Calculated properties

(100) AgCaGe surface in Pnma / r2SCAN (remark: on (100), with the saddle 0.22 eV below the gas) / barrier to splitting gaseous NH3 in r2SCAN 0.00 eV
(010) C3CaEu4P2 surface in Pnma / r2SCAN (remark: on (010), with the saddle 0.62 eV below the gas) / barrier to splitting gaseous NH3 in r2SCAN 0.00 eV
(001) CaLi4O surface in I4/mmm / r2SCAN (remark: on the CaO side of (001), with the saddle 0.13 eV below the gas) / barrier to splitting gaseous NH3 in r2SCAN 0.00 eV
(103) Mn2Si2Y surface in I4/mmm / r2SCAN (remark: on (103), next to Mn) / barrier to splitting gaseous NH3 in r2SCAN 0.46 eV / barrier to splitting adsorbed NH3 in r2SCAN 1.42 eV / transition-state energy for splitting NH3 in r2SCAN 0.46 eV
(20-1) N4Pr2TaTb surface in C2/c / r2SCAN (remark: on (20−1), with the saddle 0.32 eV below the gas) / barrier to splitting gaseous NH3 in r2SCAN 0.00 eV
(001) BiGe3Th4 surface in Pmmm / r2SCAN (remark: on the ThGe side of (001), with the saddle 0.10 eV below the gas) / barrier to splitting gaseous NH3 in r2SCAN 0.00 eV
(001) Ba5OZn3 surface in P4/mmm / r2SCAN (remark: on the BaO side of (001), with the saddle 0.32 eV below the gas) / barrier to splitting gaseous NH3 in r2SCAN 0.00 eV
(110) Ca2GaHg surface in Fm-3m / r2SCAN (remark: on (110), N next to Ca, H to Ca and Ga) / barrier to splitting gaseous NH3 in r2SCAN 0.15 eV / barrier to splitting adsorbed NH3 in r2SCAN 0.93 eV / transition-state energy for splitting NH3 in r2SCAN 0.15 eV
(111) MgNi4Y surface in F-43m / r2SCAN (remark: on the second side of (111), with the saddle 0.68 eV below the gas) / barrier to splitting gaseous NH3 in r2SCAN 0.00 eV
(101) GeOY surface in P4/nmm / r2SCAN (remark: on (101), N next to Y, H to O) / barrier to splitting gaseous NH3 in r2SCAN 0.37 eV / barrier to splitting adsorbed NH3 in r2SCAN 1.24 eV / transition-state energy for splitting NH3 in r2SCAN 0.37 eV
(001) La22OSrTe47Th surface in P1 / r2SCAN (remark: on the OTe11 side of (001), N next to La, H to O) / barrier to splitting gaseous NH3 in r2SCAN 0.02 eV / barrier to splitting adsorbed NH3 in r2SCAN 1.23 eV / transition-state energy for splitting NH3 in r2SCAN 0.02 eV / energy of NH3's fragments side by side in r2SCAN -0.07 eV
(201) C3Ti2W2 surface in Cmmm / r2SCAN (remark: on (201), N next to W, H to Ti and W) / barrier to splitting gaseous NH3 in r2SCAN 0.02 eV / barrier to splitting adsorbed NH3 in r2SCAN 0.97 eV / transition-state energy for splitting NH3 in r2SCAN 0.02 eV / energy of NH3's fragments side by side in r2SCAN -1.24 eV
BeAl4As4Te in Imm2, (100) surface / r2SCAN (remark: on (100), with the saddle 0.68 eV below the gas) / barrier to splitting gaseous NH3 in r2SCAN 0.00 eV
Th3Ni3Sb4 in I-43d, (110) surface / r2SCAN (remark: on (110), with the saddle 0.37 eV below the gas) / barrier to splitting gaseous NH3 in r2SCAN 0.00 eV
(10-1) C6MgTa2Ti3 surface in C2/m / r2SCAN (remark: on (10−1), N next to Ta, H to C and Ta) / barrier to splitting gaseous NH3 in r2SCAN 0.08 eV / barrier to splitting adsorbed NH3 in r2SCAN 0.94 eV / transition-state energy for splitting NH3 in r2SCAN 0.08 eV
ScTa3C4 in R-3m, (01-18) surface / r2SCAN (remark: on (01−18), N next to Sc, H to C and Sc) / barrier to splitting gaseous NH3 in r2SCAN 0.09 eV / barrier to splitting adsorbed NH3 in r2SCAN 1.11 eV / transition-state energy for splitting NH3 in r2SCAN 0.09 eV
Ga8Al7Ge2SiAs14 in Cm, (001) surface / r2SCAN (remark: on the Ga2Al2GeAs3 side of (001), with the saddle 0.60 eV below the gas) / barrier to splitting gaseous NH3 in r2SCAN 0.00 eV
MnAlSi in P4/nmm, (111) surface / r2SCAN (remark: on (111), N next to Al, H to Al and Mn) / barrier to splitting gaseous NH3 in r2SCAN 0.32 eV / barrier to splitting adsorbed NH3 in r2SCAN 1.22 eV / transition-state energy for splitting NH3 in r2SCAN 0.32 eV
(0001) CaSiZn surface in P6_3/mmc / r2SCAN (remark: on (0001), with the saddle 0.26 eV below the gas) / barrier to splitting gaseous NH3 in r2SCAN 0.00 eV
(001) CaGaS4Y4 surface in I4/m / r2SCAN (remark: on (001), with the saddle 0.09 eV below the gas) / barrier to splitting gaseous NH3 in r2SCAN 0.00 eV
beta-WB in Cmcm, (111) surface / r2SCAN (remark: on (111), nearest to B and W) / barrier to splitting gaseous NH3 in r2SCAN 0.31 eV / barrier to splitting adsorbed NH3 in r2SCAN 1.54 eV / transition-state energy for splitting NH3 in r2SCAN 0.31 eV / energy of NH3's fragments side by side in r2SCAN -0.39 eV
(20-21) Ba2CuSi3 surface in P6/mmm / r2SCAN (remark: on (20−21), nearest to Ba and Si) / barrier to splitting gaseous NH3 in r2SCAN 0.21 eV / barrier to splitting adsorbed NH3 in r2SCAN 0.84 eV / transition-state energy for splitting NH3 in r2SCAN 0.21 eV / energy of NH3's fragments side by side in r2SCAN -0.77 eV
Y4GeTe3 in Cmmm, (201) surface / r2SCAN (remark: on (201), N next to Y, H to Ge and Y) / barrier to splitting gaseous NH3 in r2SCAN 0.09 eV / barrier to splitting adsorbed NH3 in r2SCAN 1.12 eV / transition-state energy for splitting NH3 in r2SCAN 0.09 eV
Nd2YTaN4 in C2/c, (20-1) surface / r2SCAN (remark: on (20−1), with the saddle 0.28 eV below the gas) / barrier to splitting gaseous NH3 in r2SCAN 0.00 eV